Computed values

compound; system; theory; remark; result
TiO₂ (anatase, 16 f.u.) with Ti partially replaced by 1 Y and 1 Sb; lowest arrangement found, stress-free, space group C2; r2SCAN+rVV10; not checked against measurements; "mean bond length of Ti 1.947 Å; shortest bond of Ti 1.842 Å; effective coordination number of Ti 5.8; largest displacement of Ti from its ideal site 0.14 Å; mean bond length of Sb 1.980 Å; shortest bond of Sb 1.974 Å"
α-PbO2-type TiO2 with 4 Sb for Ti and 1 Ti vacancy in 12 formula units; lowest arrangement found, stress-free, space group P1; r2SCAN+rVV10; "not checked against measurements; the α-PbO2-type cell's phonons weren't tested"; "mean bond length of Ti 1.926 Å; effective coordination number of Ti 5.1; mean bond length of Sb 1.980 Å; effective coordination number of Sb 5.9"
α-PbO2-type TiO2 with 1 Ga for Ti and 1 P for Ti in 16 formula units; lowest arrangement found, stress-free, space group P1; r2SCAN+rVV10; "not checked against measurements; the α-PbO2-type cell's phonons weren't tested"; "mean bond length of Ti 1.939 Å; effective coordination number of Ti 5.6; mean bond length of P 1.718 Å; effective coordination number of P 5.7; mean bond length of Ga 1.938 Å; effective coordination number of Ga 5.1"